Computed values

Within DD-RSH-CAM, C4H10Cl2N6O4Zn in P21/c (2 GPa) is found to have a calculated E_gap of 8.49 eV. uranium sesquinitride (U2N3) in P-3m1 was studied in DFT-LDA, where its wavenumber of the lowest-lying optical phonon at the Brillouin zone centre (negative if imaginary) equals 108.8 cm⁻¹. Zn2CdS3 in Cmc21 was studied in DFT (PBEsol), where its orientationally averaged effective hole mass (harmonic average) equals 0.394 m_0. Within r²SCAN+rVV10, Ir2Co8Ni in C2/m is found to have a magnetic moment of 1.57 μB/atom. HgZn5Se4Te2 in P31m was studied in DFT (r2SCAN), where its me* equals 0.10 m_0. Nb2W4C3N3 in P3m1 was studied in r²SCAN+D3(BJ)-ATM+SOC, where its formation enthalpy equals -0.47 eV/atom. Within rMS-RPBEl, CoPd in Pmma (-1.5% isotropic strain within the (001) plane) is found to have a magnetic moment of 1.16 μB/atom. Measurements on unstrained CoPd (Fm-3m) find a saturation moment per atom of 1.16 μB (extrapolated to 0 K and infinite field, magnetic induction). Within SevenNet-l3i5 (machine-learned potential), MgZn5Se4Te2 in P31m is found to have a volume per atom of 26.3 Å3/atom. Within HISS, MnCoPd2Ni2 in P2/m (-1.5% uniaxial deformation along [010]) (remark: doubtful: the cell isn't fully relaxed) is found to have a calculated E_gap of 0.00 eV. Within DFT (r2SCAN), Ca4Au4AsPBi2 in P3m1 is found to have a formation enthalpy of -0.81 eV/atom. Within DFT (PBEsol), MgGa2SnN4 in Pmm2 (remark: without LO-TO splitting) is found to have a highest optical phonon frequency at Γ of 677 cm⁻¹. Ga3PAsSb in P3m1 (+2% uniaxial strain along [0001], other dimensions held) was studied in hybrid DFT (HSE06), where its calculated E_gap equals 0.19 eV. iron digermanide (FeGe2) in I4/mcm (+1.5% uniaxial deformation along [001]) was studied in DFT (r2SCAN), where its average lateral strain equals -0.199 %. Pd9Ni2Au in P4/mmm (at 12 GPa) was studied in PET-OMat-S (machine-learned potential), where its volume per atom equals 13.9 Å3/atom. Within HSEsol, Pb2Cu2Cr2TeS5 in Pm is found to have a magnetic moment of 0.50 μB/atom. Within optPBE-vdW, Nb2Ni in P4/nmm is found to have a volume per atom of 15.8 Å3/atom. ordered InSb0.2As0.8 in I4/mmm was studied in DFT-LDA, where its density of states N(E) averaged over approximately EF ± 0.2 eV equals 0.577 states/eV per atom. Within r²SCAN+rVV10, C2H9N4O4Sb in Cc is found to have an orientationally averaged effective hole mass (harmonic average) of 2.654 m_0. PdO2F5 in P1 (-1.2% uniaxial deformation along [001]) was studied in PBEsol+DMFT, where its long-time d-shell moment in the paramagnet (maximum over sites) equals 0.009 μB, its highest instantaneous on-site magnetic moment of the d electrons equals 1.023 μB and its m*/m_band equals 1.005. MgCdHg2Te4 in I-42m was studied in PET-MAD-S 1.6+D3(BJ) (machine-learned potential), where its G_Hill equals 11.07 GPa, its E_VRH equals 30.43 GPa, its elastic stiffness coefficient c11 equals 47.91 GPa, its elastic stiffness coefficient c12 equals 36.75 GPa, its elastic stiffness coefficient c13 equals 36.62 GPa and its elastic stiffness coefficient c33 equals 48.14 GPa. MnNi6Ga in P4/mmm (-2.4% uniaxial deformation along [001]) was studied in rMS-RPBEl, where its magnetic moment equals 0.75 μB/atom. Within BLYP, Pd9InSn2 in P4/mmm is found to have a density of states N(E) averaged over approximately EF ± 0.4 eV of 0.616 states/eV per atom. Cd2Hg2SeTe3 in P3m1 was studied in SevenNet-l3i5 (machine-learned potential), where its formation enthalpy equals -0.32 eV/atom. Ca6Si2NF in Fm-3m was studied in HLE17, where its orientationally averaged effective hole mass (harmonic average) equals 0.147 m_0.